Simulation summary

When Ba3Sn2 (P43212) is calculated with HSE06 + spin-orbit coupling, the undoped conductivity σ along lattice vector a divided by scattering time τ at room temperature is 5.1e-06 ×10¹⁸ per Ω m s, the c-axis electrical conductivity per relaxation time σ/τ of the undoped material at room temperature is 4.3e-06 ×10¹⁸ per Ω m s, the c-axis electrical conductivity per relaxation time σ/τ of the undoped material at 600 K is 0.0096 ×10¹⁸ per Ω m s and the c-axis electrical conductivity per relaxation time σ/τ of the undoped material at 900 K is 0.13 ×10¹⁸ per Ω m s.
We ran r2SCAN+rVV10 with HSE06 band edges on germanium-site antimony in Hg2GeO4 (Fddd) (host decomposition products as atomic reservoirs) and found that its charge-state +1 formation energy (EF at the VB maximum) is -0.41 eV and its charge-state 0 formation energy (EF at the VB maximum) is 1.83 eV.
When I41md NbP(001) on I41/amd In2S3(001) is calculated with r2SCAN+rVV10 (remark: this method failed a lab check: work of separation), the ideal work of separation is 0.86 J/m^2.
When C12H8O2 (P21/c) is calculated with r2SCAN+rVV10 shifted to the HSE06 gap, the RI at 589 nm is 4.40.
When the 197Au Mössbauer spectrum of AuGeTe4 (C2/m) is calculated with r2SCAN+rVV10, the gold quadrupole splitting Δ is -0.68 mm/s, the Vzz(Au) is -6.35 ×10²¹ V/m² and the EFG asymmetry (Au) is 0.14.
We ran DD-RSH-CAM on selenium-site nitrogen in KAgHfTe2Se (P21/m) and found that its transition level ε(1-/0) measured from the VBM is 0.03 eV and its transition level ε(1-/0) measured down from the CBM is 0.76 eV.
When the Ni-Ir-Cu compound Ni4IrCu3 (P2/c) is calculated with r2SCAN, the Vzz(Ir) is -0.52 ×10²¹ V/m², the EFG asymmetry (Ir) is 0.71, the magnitude of CQ(Ir) is 10.3 MHz and the highest nuclear quadrupole resonance frequency of iridium is 5.57 MHz.
We ran r2SCAN on the zirconium platinum carbide Zr3PtC (Cmcm) and found that its Vzz(Pt) is 32.0 ×10²¹ V/m² and its EFG asymmetry (Pt) is 0.61.
When the cesium mercury telluride Cs2HgTe2 (I4/mmm) is calculated with r2SCAN+rVV10, the magnitude of CQ(Hg) is 637 MHz and the highest nuclear quadrupole resonance frequency of mercury is 318 MHz.
When conduction electrons in 21R-SiC is calculated with r2SCAN + spin-orbit coupling, the thermopower at 900 K for a doping level of 1e+19 cm⁻³ is -441 μV/K.
We ran r2SCAN on the Cu-Ag-Au-Al compound Cu2AgAu2Al2 (C2/m) and found that its EFG asymmetry (Ag) is 0.14.
When amorphous Sc0.7Sr0.3O1.35 on GaN is calculated with r2SCAN (remark: a learned potential made the glass), the dielectric film density is 3.849 g/cc and the insulator ε∞ is 3.696.
When InSbS4 (Imma) is calculated with r2SCAN, the phonon free energy Fph(298 K) is -8 meV per atom.
We ran r2SCAN + spin-orbit coupling on the Fe-Pt-Zn compound FePt4Zn3 (Pmma) and found that its magnetocrystalline anisotropy coefficient is 0.48 MJ/m³, its anisotropy energy E_ani is 0.34 meV per magnetic atom, its anisotropy field is 3.1 T, its magnetic hardness parameter √(K/(μ₀M_s²)) is 1.99 and its BH_max limit is 30 kJ/m³.
We ran r2SCAN+rVV10 on a-Bi2O3-Nb2O5 (30 mol% Nb2O5, balance Bi2O3) (remark: a learned potential made the glass) and found that its gravimetric density is 7.436 g/cc, its tensile modulus is 51.449 GPa, its average cation coordination number is 5.522, its average nearest-neighbor bond length is 2.212 Å and its formation energy is -1.915 eV atom⁻¹.
When LN-type ZnTiO3 is calculated with r2SCAN, the m_pol (holes) is 6.3 m₀.
We ran r2SCAN with HSE06 band edges on scandium-site magnesium in scandium gallium nitride ScGa7N8 (Cm) (under the most favorable growth conditions for the defect) (remark: further charges may be stable) and found that its charge-state 0 formation energy (EF at the VB maximum) is 0.97 eV.
We ran GW (G0W0 from HSE06) on Cu2CdSnSe2S2 (C2) and found that its calculated energy gap is 1.09 eV.
When the Sr-Ca-Al compound SrCa2Al2 (C2/m) is calculated with r2SCAN, the Vzz(Sr) is 6.09 ×10²¹ V/m², the EFG asymmetry (Sr) is 0.46, the magnitude of CQ(Sr) is 44.9 MHz, the highest nuclear quadrupole resonance frequency of strontium is 7.36 MHz, the Vzz(Ca) is 2.96 ×10²¹ V/m² and the EFG asymmetry (Ca) is 0.64.
We ran r2SCAN on Ba2RhO4 (I41/acd) and found that its universal elastic anisotropy index is 0.24.
We ran r2SCAN on the Ti-Fe-Ir compound Ti6Fe5Ir (Cmmm) and found that its magnon bandwidth W is 506 meV.
We ran r2SCAN on the potassium uranium oxide K5UO6 (C2/m) and found that its E_form is -2.22 eV atom⁻¹.
We ran r2SCAN + spin-orbit coupling on the V-Co compound V7Co (I4/mmm) and found that its Co orbital magnetic moment (spin quantization axis along c) is 0.040 Bohr magnetons and its μ_orb of Co (spins ∥ a) is 0.041 Bohr magnetons.
We ran HSE06 + spin-orbit coupling on holes in CdS (P63mc) and found that its thermopower at 600 K for a doping level of 1e+18 cm⁻³ is 666 μV/K, its thermopower at 600 K for a doping level of 1e+19 cm⁻³ is 469 μV/K and its thermopower at 600 K for a doping level of 1e+21 cm⁻³ is 117 μV/K.
When 1L-BiOBr in contact with Ti3C2Cl2 is calculated with r2SCAN+rVV10 with HSE06 band edges (remark: this method failed a lab check: a barrier's change between two contacts, against spectra), the Schottky barrier to the conduction band is -0.222 eV.
When the Hf-Cr-Al compound HfCrAl6 (P4/mmm) is calculated with r2SCAN + spin-orbit coupling, the Hf orbital magnetic moment (spin quantization axis along c) is -0.005 Bohr magnetons, the Cr orbital magnetic moment (spin quantization axis along c) is 0.010 Bohr magnetons, the μ_orb of Hf (spins ∥ a) is -0.011 Bohr magnetons and the μ_orb of Cr (spins ∥ a) is 0.015 Bohr magnetons.
We ran r2SCAN with HSE06 band edges on barium-site lanthanum in RbBaScSi3O9 (P21/c) (under the most favorable growth conditions for the defect) (remark: further charges may be stable) and found that its charge-state +1 formation energy (EF at the VB maximum) is -3.69 eV.
When interstitial Ti in TiSn2O4 (P42/mbc) (in the growth that favours it most) is calculated with r2SCAN with HSE06 band edges, the energy of defect formation with the Fermi level at the gap centre is 3.24 eV.
We ran r2SCAN + spin-orbit coupling on the Sc-Fe-Co compound Sc2Fe3Co (R-3m) and found that its Sc orbital magnetic moment (spin quantization axis along c) is -0.007 Bohr magnetons, its Fe orbital magnetic moment (spin quantization axis along c) is 0.046 Bohr magnetons, its Co orbital magnetic moment (spin quantization axis along c) is 0.059 Bohr magnetons and its μ_orb of Fe (spins ∥ a) is 0.043 Bohr magnetons.
We ran r2SCAN with HSE06 band edges on a hafnium antisite on the zirconium site in calcium hafnium zirconium oxide Ca2HfZrO6 (P21/c) (under the most favorable growth conditions for the defect) (remark: further charges may be stable) and found that its energy of defect formation with the Fermi level at the gap centre is 0.00 eV.
We ran r2SCAN on Ir-193 Moessbauer spectrometry of barium ruthenium iridium phosphide BaRuIrP2 (I-4m2) and found that its iridium quadrupole splitting Δ is 2.42 mm/s, its Vzz(Ir) is 15.7 ×10²¹ V/m² and its EFG asymmetry (Ir) is 0.00.
We ran r2SCAN with HSE06 band edges on a potassium antisite on the magnesium site in KMgP3O9 (P-6c2) (under the most favorable growth conditions for the defect) (remark: further charges may be stable) and found that its energy of defect formation with the Fermi level at the gap centre is 0.52 eV.